| crystal | symmetry | functional | result |
|---|---|---|---|
| ScRu2Sb | Fm-3m | r2SCAN | theoretical density 9.59 g/cm³; decomposition energy ΔEd (compound minus competing phases) -97 meV per atom; cohesion energy 5.45 eV/atom; density of states at the Fermi level 0.04 per eV per atom |
| Ca3ErGa2 | Pmc21 | r2SCAN | enthalpy of formation -0.4 eV/atom |